Computed values

Compound & Symmetry & observed & Theory & Remark & Bulk modulus B_0 [GPa] \\
\hline
MgHgZn2O4 & Cm, No. 8 & - & MACE-MPA-0 (machine-learned potential) & - & 98 \\
Co7FeNi8 & Fmmm, No. 69 & - & MACE-MPA-0 (machine-learned potential) & - & 219 \\
R8 Si & R-3 & bulk modulus 108 GPa (Si-XII (r8), pressure derivative fixed at 5, compression) & EDIP (force field) & doubtful: it relaxed to a cell whose proportions differ from the given one's by over 8% & 101 \\
Sr2PtSeO6 & C2/m, No. 12 & - & SevenNet-l3i5 (machine-learned potential) & - & 58 \\